compound	symmetry	functional	incompressibility [GPa]
monoclinic Y5Ir2O12	C2/m, no. 12	SevenNet-0 (machine-learned potential)	132
monoclinic SrNb2O6	C2/m, no. 12	MACE-MPA-0 (machine-learned potential)	85
CuAl2-type AgIn2	-	PET-OMat-S (machine-learned potential)	50
tetragonal Tl2HgSiTe4	I-42m, no. 121	PET-OMat-S (machine-learned potential)	20
tetragonal TaRuAu	I4mm, no. 107	PBEsol	231
ZrV3C4	R-3m	PBEsol	296
hexagonal Pd2Si	-	MACE-MPA-0 (machine-learned potential)	173
tetragonal MgNi3	P-4m2, no. 115	PET-OMat-S (machine-learned potential)	136
tetragonal CdSn4Te5	I4/m, no. 87	PET-OMAD-S (machine-learned potential)	43
tetragonal Ti4In2C	I4_1/amd, no. 141	PET-OMat-S (machine-learned potential)	115
cubic CrFeCoGa	F-43m, no. 216	MACE-MPA-0 (machine-learned potential)	171
Fe2CoPdNi2	C2/m	EAM (force field)	152